Calculated properties

Task: estimate the TASK result for oxygen interstitial near the heterointerface of an amorphous HfO2 film on amorphous SiO2 (1.3 Å into amorphous HfO2 from interface 1, bonded to 3 Hf at charge +1 and to 1 Hf + 1 Si at charge -2) (remark: one site in one model; one charge is only metastable; the glass itself may hold the carrier; the defect moves or rebonds away from this site; the same calculation in HSE06 missed its lab check).
Answer: (+1/0) charge transition level above the VBM of amorphous HfO2 -0.20 eV

Task: estimate the HISS result for V_O + H near the interface of a-HfO2 on a-Al2O3 (0.9 Å from interface 1 on the amorphous Al2O3 side) (remark: one site in one model; the passivant doesn't stay bonded at the defect; a nearby site is lower; a lower state of another sort isn't counted; includes a wider rearrangement of the stack; its depth differs with its charge; the same calculation in HSE06 missed its lab check).
Answer: (+3/+1) charge transition level above the VBM of amorphous HfO2 3.10 eV